First-principles data

Formula, Symmetry, Case, Method, Density of states within about 0.4 eV of the Fermi level [states/eV per atom]
Al3Ga3Y2, #166, "neutral yttrium antisite on the aluminum site (YAl), 32-atom cell", HISS, 0.297